| formula | system | method | shortest bond length of Ti at its most favourable position at the domain wall [Å] | Bader charge of Ti at its most stable site at the domain wall [e] | shortest bond distance around Ti in the more stable domain [Å] | Bader charge of Ti in its preferred domain [e] |
|---|---|---|---|---|---|---|
| Ti_Al substitutional defect at the 180° DW on (21-30) in wz-AlN | stepped IDB* (a kink each 2½ cells), propagating through movement of those kinks, net defect charge +1, one defect in each 82 Å² of wall | r²SCAN+rVV10 | 1.89 | 2.05 | 1.91 | 2.05 |